DFT results

Compound, Symmetry, System, Functional, Remark, Result
NiAg5, Cmmm, +0.75% biaxial strain in the (001) plane, EAM (force field), -, minimum optical phonon frequency ω_min at the Γ point (imaginary modes negative) 91.29 1/cm
Ca2AlGaTa2O10, C2, -, r2SCAN meta-GGA, -, "relative permittivity εr (electronic contribution, averaged over directions) 3.775; mean long-wavelength refractive index 1.943"
tetragonal hafnium titanium phosphide (HfTi3P2), "I4mm, tetragonal", -, BLYP, -, DOS within ~0.2 eV of EF 0.626 states/eV per atom
Mg3HfZr2Ir3Al3, Imm2, -, r2SCAN+D3(BJ)-ATM, doubtful, average electron effective mass 1.27 m_e
trigonal SnHf2SSe5, "P3m1, trigonal", -, r2SCAN+D3(BJ), -, E_form -1.23 eV per atom
monoclinic La6Ge2Se3S, "C2, monoclinic", -, PET-OMAD-S (machine-learned potential), -, E_form -1.61 eV per atom
Sc3Ir2In3, P-62m, -, DFT (PBEsol), -, E_form -0.68 eV per atom
tetragonal PtNiAgAl3 intermetallic, "P4mm, tetragonal", -, DFT (PBEsol), -, volume 14.0 Å³/atom
tetragonal SrHfPt2 intermetallic, "P4/mmm, tetragonal", -, HSE06 hybrid DFT, -, single-crystal elastic constant C13 56.42 GPa; single-crystal elastic constant C33 159.6 GPa; single-crystal elastic constant C44 30.27 GPa; Poisson's ratio (Voigt–Reuss–Hill average) 0.313; longitudinal sound speed in the polycrystalline material 3.452 km/s; transverse sound velocity vt of the polycrystalline aggregate 1.802 km/s
rhombohedral Sn2Si2Ge, "R3m, rhombohedral", uniaxially strained by -2.4% along [0001], HSE06 hybrid DFT, -, volume 25.8 Å³/atom
rhombohedral magnesium mercury telluride (Mg2Hg5Te7), "R3m, rhombohedral", -, DFT (PBEsol), -, single-crystal elastic constant C44 11.38 GPa; Poisson's ratio (Voigt–Reuss–Hill average) 0.352; longitudinal sound speed in the polycrystalline material 2.922 km/s; transverse sound velocity vt of the polycrystalline aggregate 1.395 km/s; elastic-constant Debye temperature TD 143.9 K
trigonal tin platinum sulfide (SnPtS4), "P-3m1, trigonal", uniaxially strained by +1.5% along [1-100], PET-OMat-S+D3(BJ) (machine-learned potential), -, volume 19.9 Å³/atom
hexagonal tungsten titanium carbide (WTi4C5), "P-6m2, hexagonal", -, HSE06 hybrid DFT, -, DOS within ~0.2 eV of EF 0.278 states/eV per atom
rhombohedral magnesium zinc oxide (Mg5ZnO6), "R32, rhombohedral", +1% (0001) biaxial strain, r2SCAN meta-GGA, -, isotropic average of the lattice thermal conductivity tensor at 300 K 27.12 W/mK; lattice thermal conductivity perpendicular to the c axis at 300 K 20.95 W/mK; c-axis phonon thermal conductivity κph at T = 300 K 39.48 W/mK; average lattice thermal conductivity of the isotopically pure crystal at 300 K 27.96 W/mK
Hg3ZnS2Se2, Cmm2, -, TASK, -, average electron effective mass 0.07 m_e
IrB, Cmcm, -, r2SCAN meta-GGA, -, volume 11.5 Å³/atom